Calculated properties

With hybrid DFT (HSE06), we obtain for the (112̄0) surface plane of SrNa₂O₂ [#164] (7.5 Å thick film) a conduction band minimum below the vacuum level of 1.32 eV.
Calculations on the (001) surface plane of CsBH₄ [#216] (10.8 Å thick film) with HLE17 yield an ionization potential (IP) of 8.08 eV.
Calculations on the (010) surface plane of ZnFe₅ [#65] (5.9 Å thick film) with MS-PBEl yield a WF of 4.57 eV.
With hybrid DFT (HSE06), we obtain for substitutional magnesium on the lithium site (Mg_Li) in LiB₆C [#38] (1 of 8 replaced) a calculated max. energy gap near EF of 1.706 eV and a calculated energy gap between occupied and unoccupied states of 0.000 eV.
With r²SCAN+SOC, we obtain for BaSrMgPd [R3m] a density of electronic states g(E) within roughly 0.2 eV on either side of the Fermi level of 0.676 states/eV per atom.
With r²SCAN+SOC, we obtain for the (100) surface plane of Pd₄PtMg [#65] (3.9 Å thick film) a WF of 4.72 eV.
With HSE06+D3, we obtain for Mo3S3SeTe2 [Cm] a lattice parameter a of 5.655 Å, a length of lattice vector b of 9.783 Å, a c-axis lattice parameter of 6.893 Å, a mass density of 6.450 g cm⁻³, a mean distance to the closest neighbouring atom of 2.465 Å and an interaxial angle β in the conventional cell of 104.1 degrees.
With DFT (PBEsol), we obtain for a neutral oxygen vacancy (Vac_O) (site 3 of 3) in Al₄VO₇ [#63] (simulation box of 24 atoms) a total magnetic moment per cell of 6 Bohr magnetons and a max. atomic spin moment ms of 2.254 Bohr magnetons.
Calculations on Ag₂YLaO₂ [#74] with LAK (remark: doubtful: it includes the strain energy of another functional's geometry) yield a formation energy of -2.19 eV/atom.
Calculations on AlAu₃Sr₂ [#25] with DFT (PBEsol) yield a θD from elastic constants of 165.4 K.
Calculations on the (11-20) surface of PdCo2NiGe2 [P3m1] (8.0 Å film) with optB86b-vdW yield a density of electronic states g(E) within roughly 0.2 eV on either side of the Fermi level of 0.891 states/eV per atom, a DOS spin polarization near EF of -31.95 % and a max. atomic spin moment ms of 1.091 Bohr magnetons.
With hybrid DFT (HSE06), we obtain for In₂Ni₉La [#127] a magnetization M of 0.52 μB/atom.